First-principles data

- Sc4Pt3Ga (R-3m): BEEF-vdW density of states within about 0.4 eV of the Fermi energy 0.673 states/eV per atom
- MgHfCu4 (F-43m), Co substituting for Cu, 1 in 16: DFT-LDA (remark: doubtful: it includes the strain energy of another functional's geometry) substitution energy -0.1 eV
- strontium trisulfide (Aea2), (100)-oriented surface, 6.7-Å-thick slab: HSE mean nearest-neighbor separation 2.288 Å, z_max − z_min of the slab's atomic positions 5.265 Å, shortest nearest-neighbor distance 2.064 Å
- NaCa3Bi2H (Immm), (100) surface, 9.2 Å film: GGA-PBEsol ionization energy 2.8 eV
- TiRuAl2 (F-43m), neutral Ru-on-Al antisite (next to 4 Al and 4 Ru), 32-atom cell: DFT-LDA (remark: doubtful: a missing or small moment may come from starting with too little spin, or none) cell spin magnetic moment 0.000 μB, largest local magnetic moment (spin contribution) 0.000 μB
- Cs2NbClI5 (I4mm), neutral I vacancy (site 2 of 2), 36-atom cell, from the pure elements: DFT-LDA (remark: doubtful: it includes the strain energy of another functional's geometry) energy of formation 2.0 eV
- Mg2Cd3Se2Te3 (Cm), Sb substituting for Te (site 2 of 3), 1 in 9: r²SCAN a 14.94 Å, lattice parameter b 4.378 Å, c lattice constant 11.04 Å, ⟨d⟩ from the doped site to its 4 NNs 2.776 Å, ΔV_atom/V_atom -0.181 %
- ScPt2Si (Cmcm): rSCAN density of states within about 0.4 eV of the Fermi energy 0.281 states/eV per atom
- Ti5Rh4Pd (P4/mmm), Sc_{Ti} (site 1 of 3), 1 in every 20 substituted: r²SCAN a 2.951 Å, c lattice constant 17.23 Å, ⟨d⟩ from the doped site to its 12 NNs 2.843 Å, ΔV_atom/V_atom 0.706 %
- Sc2HfGe2 (P4/mbm), (100)-oriented surface, 14.2-Å-thick slab: HSEsol (remark: doubtful: it includes the strain energy of another functional's geometry) surface formation energy 2.1 J/m2
- ScTl2BiSe4 (P2/m), neutral Tl_{Bi}, 32-atom supercell: r²SCAN computed widest gap in the density of states around EF 0.281 eV, computed electronic gap between occupied and empty levels 0.031 eV
- Sc2HfB6 (P6/mmm), (10-10)-oriented surface, 14.1-Å-thick slab: r²SCAN+SOC (remark: doubtful: it includes the strain energy of another functional's geometry) surface formation energy 3.1 J/m2